{"compound": "a single Zn adatom on Ta(100)", "method": "r2SCAN+rVV10", "distance to the nearest Ta atom (at its lowest site) [Å]": 2.75, "height above the clean surface's outermost atom (at its lowest site) [Å]": 1.44, "Bader charge (at its lowest site) [e]": -0.58, "magnitude of its Hirshfeld spin moment (at its lowest site) [μB]": 0.27}
{"compound": "a single H adatom on bare TaC(100)", "method": "r2SCAN+rVV10", "distance to the nearest Ta atom (at its lowest site) [Å]": 1.81, "height above the clean surface's outermost atom (at its lowest site) [Å]": 1.82, "Bader charge (at its lowest site) [e]": -0.48, "magnitude of its Hirshfeld spin moment (at its lowest site) [μB]": 0.00}